Calculations on MnAgO2 (C2/m, monoclinic) with r2SCAN+U yield a constant-volume specific heat capacity at 298 K of 0.409 J/g·K.
Calculations on Ag2As2Se5 (C2/m) with r2SCAN+rVV10 (remark: without LO-TO splitting) yield a maximum zone-center phonon frequency (no LO-TO splitting) of 280 cm⁻¹.
Calculations on Ta2Sr3Li6O11 (Pmma, orthorhombic) with r2SCAN yield an rms vibrational amplitude of Ta in the a direction at 298 K of 0.062 Å, a square root of the b-axis mean-square displacement of Ta at 298 K of 0.059 Å, a root mean square atomic displacement (Ta, ∥ c, 298 K) of 0.061 Å, an rms vibrational amplitude of O in the a direction at 298 K of 0.087 Å, a square root of the b-axis mean-square displacement of O at 298 K of 0.083 Å and a root mean square atomic displacement (O, ∥ c, 298 K) of 0.086 Å.
With r2SCAN + SOC, we obtain for holes in K2AgP (Cmcm) (remark: The undoped crystal's own electrons and holes change the coefficient by 10 μV/K or more up to 10¹⁸ per cm³ at 900 K, and the second set's often at heavier doping and lower temperature too. Those values hang on the gap, and on giving electrons and holes the same relaxation time. r2SCAN usually makes a gap too narrow. HSE06 gives these bands a gap of 1.83 eV) an absolute Seebeck coefficient S(T = 900 K) at doping level N = 1e+18 cm⁻³ of 813 uV/K, an absolute Seebeck coefficient S(T = 900 K) at doping level N = 1e+19 cm⁻³ of 625 uV/K, an absolute Seebeck coefficient S(T = 900 K) at doping level N = 1e+20 cm⁻³ of 427 uV/K and an absolute Seebeck coefficient S(T = 900 K) at doping level N = 1e+21 cm⁻³ of 232 uV/K.
Calculations on L12 In3Sc with r2SCAN yield a mean on-site force constant Φii of Sc of 71 N/m and a mean on-site force constant Φii of In of 70 N/m.
With r2SCAN + SOC, we obtain for hole-type charge carriers in TaGa2SbO8 (Cmmm, orthorhombic) an absolute Seebeck coefficient S(T = 900 K) at doping level N = 1e+18 cm⁻³ of 714 uV/K, an absolute Seebeck coefficient S(T = 900 K) at doping level N = 1e+19 cm⁻³ of 516 uV/K, an absolute Seebeck coefficient S(T = 900 K) at doping level N = 1e+20 cm⁻³ of 321 uV/K and an absolute Seebeck coefficient S(T = 900 K) at doping level N = 1e+21 cm⁻³ of 150 uV/K.
Calculations on La3InSe6 (Cmc21) with r2SCAN+rVV10 and r2SCAN yield a ν of the strongest IR band of 157 cm⁻¹, an intensity of the strongest IR band of 303 km/mol, a combined IR intensity of all vibrational modes of 2620 km/mol and a highest infrared-active longitudinal optical mode frequency of 238 cm⁻¹.
With HSE06 + SOC, we obtain for Sc2GeTe4 (C2/m, monoclinic) an undoped Seebeck coefficient at 300 K of -294 uV/K, an undoped Seebeck coefficient at 600 K of -167 uV/K and an undoped Seebeck coefficient at 900 K of -114 uV/K.
With r2SCAN+rVV10, we obtain for BaHBr (P4/nmm) a vibrational free energy at 50 K of 59 meV atom⁻¹, a vibrational free energy at 100 K of 54 meV atom⁻¹, a vibrational free energy at 200 K of 33 meV atom⁻¹, a vibrational free energy at 298 K of 3 meV atom⁻¹, a vibrational free energy at 600 K of -123 meV atom⁻¹ and a vibrational free energy at 1000 K of -346 meV atom⁻¹.
With HSE06 + SOC, we obtain for hole-type charge carriers in K3Nb3O12B2 (P31m, trigonal) an absolute Seebeck coefficient S(T = 600 K) at doping level N = 1e+18 cm⁻³ of 854 uV/K, an absolute Seebeck coefficient S(T = 600 K) at doping level N = 1e+19 cm⁻³ of 655 uV/K, an absolute Seebeck coefficient S(T = 600 K) at doping level N = 1e+20 cm⁻³ of 458 uV/K and an absolute Seebeck coefficient S(T = 600 K) at doping level N = 1e+21 cm⁻³ of 265 uV/K.
Calculations on IrScCaO6 (P-31c, trigonal) (at 600 K) with r2SCAN yield a lattice component of thermal conductivity (κl) of 2.3 W/m-K, a kL (no isotope scattering) of 2.3 W/m-K, a phonon thermal conductivity κph in grains of size 100 nm of 1.9 W/m-K, a thermal diffusivity α (lattice only) of 0.79 mm²/s, a constant-volume volumetric heat capacity ρc_v of 2.95 MJ/(m³ K) and a heat-capacity-weighted anharmonic phonon linewidth as a percentage of frequency of 4.8.
Calculations on electrons in ZnSnP2 (P-4m2) with HSE06 + SOC yield an absolute Seebeck coefficient S(T = 600 K) at doping level N = 1e+18 cm⁻³ of -454 uV/K, an absolute Seebeck coefficient S(T = 600 K) at doping level N = 1e+19 cm⁻³ of -262 uV/K and an absolute Seebeck coefficient S(T = 600 K) at doping level N = 1e+20 cm⁻³ of -108 uV/K.
Calculations on NaTeF5 (Pnma) with r2SCAN (remark: without LO-TO splitting) yield a maximum zone-center phonon frequency (no LO-TO splitting) of 626 cm⁻¹.
Calculations on Bi2EuO4Br (P4/mmm, tetragonal) with r2SCAN and HSE06 yield a total (electronic + ionic) dielectric constant of 23.6.
With r2SCAN, we obtain for the O(1s) photoemission peak of spinel Ga2ZnO4 (Fd-3m, cubic) (reference: IrO2, in space group 136) a binding energy below the valence band edge of 528.39 eV, a XPS binding energy shift of -1.61 eV, an initial-state component of the XPS chemical shift of -3.33 eV and a final-state contribution to the core-level shift of 1.73 eV.
Calculations on BiMgSr2Sb (Cmc2_1, orthorhombic) with r2SCAN+rVV10 yield a constant-volume specific heat capacity at 298 K of 0.228 J/g·K.